Computed values

With r²SCAN ΔSCF, we obtain for a Be–F defect pair (BeGa–FN) in wurtzite GaN (charge +1, atom: F with 3 Ga at 2.10 to 2.15 Å and 1 Be at 2.60 Å, part of the defect) (remark: such values missed their lab check, which had only other elements) a F 1s binding energy minus that of fluorine substituting for nitrogen in charge state +2 of -0.55 eV, a F 1s BE shift due to initial-state effects, relative to the F-on-N defect at q = +2 of -0.71 eV and a final-state relaxation contribution to the F 1s BE shift (reference: F on the N sublattice at charge +2) of 0.16 eV.

Calculations on an isolated [110] nanowire with a diameter of 0.47 nm, made of Al$_{2}$Au (Fm-3m) (4 atoms per unit cell, composition Al$_{3}$Au, T = 300 K, transport along the wire axis) with DFT (r2SCAN) (remark: not checked against measurements; partly reconstructed from the ideal cut) yield a Sharvin conductance of 2.99 G₀, a specific ballistic conductance G$_{b}$/A of 1.36 ×10¹⁵ S/m², an area-normalized ballistic conductance relative to bulk of 1.91 and a CRTA conductivity divided by the bulk value at identical τ of 1.79.

With DFT (r2SCAN), we obtain for F at the coincidence interface of Cu(111) with cubic (3C) SiC(111) terminated by Si (1 solute per 0.72 nm², 13:9 surface unit cell match, twist angle 13.9°, SiC strain -1.4% and -1.4%) (remark: not checked against measurements; an idealized interface, with no sites tried inside the SiC; the conductor would break within itself first) a free-surface segregation energy of a substitutional solute in copper, segregated to the Cu fracture surface (negative if bound) of -2.42 eV.

Calculations on N doping on the O site in an amorphous Al$_{2}$O$_{3}$ capacitor stack with Ru(0001) electrodes on both sides (distance to the outermost electrode plane 5.6 Å, interface 1, in am-Al$_{2}$O$_{3}$, coordination 3 Al, sheet density 10.5×10¹³ cm⁻²) with LAK (remark: one site in one model; includes a wider rearrangement of the stack; far spins add noise; not checked against measurements) yield an E^f at E$_{F}$ of the metal electrode, vs. N$_{2}$ and O$_{2}$ molecules of 4.89 eV.